Simulation summary

DFT-PBE run on WMoSi4 in C2/m, No. 12, (100) face, slab thickness = 11.7 Å finished: average DOS within approximately ±0.2 eV of the Fermi level = 0.388 states/eV per atom
DFT (LDA) run on Ta in Im-3m, No. 229, (111) face, slab thickness = 22.0 Å finished: average DOS within approximately ±0.2 eV of the Fermi level = 1.297 states/eV per atom
DFT-PBEsol run on NbW3 in Cmmm finished: average DOS within approximately ±0.2 eV of the Fermi level = 0.407 states/eV per atom, average Fermi velocity = 7.490 10⁵ m/s, modulus of rigidity (Hill average) = 130.3 GPa, Young's modulus (Voigt–Reuss–Hill average) = 339.2 GPa, Poisson's ratio (Voigt–Reuss–Hill average) = 0.301, isotropic aggregate VP = 5.245 km s⁻¹
DFT-PBE run on SrCdSi3 in I4mm, No. 107 finished: average DOS within approximately ±0.2 eV of the Fermi level = 0.318 states/eV per atom
DFT (LDA) run on NaCl-type ThS, (110) face, slab thickness = 6.0 Å (remark: doubtful) finished: average DOS within approximately ±0.2 eV of the Fermi level = 1.050 states/eV per atom
DFT-r2SCAN run on MnNi2Ge2 in Cmcm, (001) surface, 4.8 Å film (remark: doubtful) finished: average DOS within approximately ±0.2 eV of the Fermi level = 1.092 states/eV per atom
DFT-PBE run on W2MoSi6 in Immm, (010) surface, 7.9 Å film finished: average DOS within approximately ±0.2 eV of the Fermi level = 0.538 states/eV per atom
r2SCAN+rVV10 run on Pd2Ga in Pnma, No. 62, (001) face, slab thickness = 11.7 Å finished: average DOS within approximately ±0.2 eV of the Fermi level = 0.383 states/eV per atom
DFT-PBEsol run on TiNiSi2 in Pmn21 finished: average DOS within approximately ±0.2 eV of the Fermi level = 0.360 states/eV per atom
DFT-PBE run on Ti2NbCN2 in Immm, (001) surface, 9.1 Å film finished: average DOS within approximately ±0.2 eV of the Fermi level = 0.470 states/eV per atom
DFT-PBEsol run on CoCuAl in F-43m, No. 216 finished: average DOS within approximately ±0.2 eV of the Fermi level = 1.040 states/eV per atom, average Fermi velocity = 2.601 10⁵ m/s, spin polarization around the Fermi energy = -40.59 %, largest atomic spin magnetic moment = 0.657 μ_B
DFT-PBEsol run on CoSi2, (110)-oriented film, ~8 Å thick finished: average DOS within approximately ±0.2 eV of the Fermi level = 0.656 states/eV per atom
DFT-PBEsol run on VO2, (100)-oriented film, about 9 Å thick, with sulfur in place of the outermost oxygen finished: average DOS within approximately ±0.2 eV of the Fermi level = 0.404 states/eV per atom, spin polarization around the Fermi energy = 78.20 %, largest atomic spin magnetic moment = 1.396 μ_B
DFT (LDA) run on MgHg2 in I4/mmm, No. 139, (100) face, slab thickness = 9.8 Å (remark: doubtful) finished: average DOS within approximately ±0.2 eV of the Fermi level = 0.433 states/eV per atom
rSCAN run on Cu, (001)-oriented film, about 11 Å thick, with gold in place of the outermost copper finished: average DOS within approximately ±0.2 eV of the Fermi level = 0.283 states/eV per atom
DFT-r2SCAN run on Sn2Si3C2Ge3 in R3m, No. 160, (11-20) face, slab thickness = 5.6 Å finished: average DOS within approximately ±0.2 eV of the Fermi level = 0.285 states/eV per atom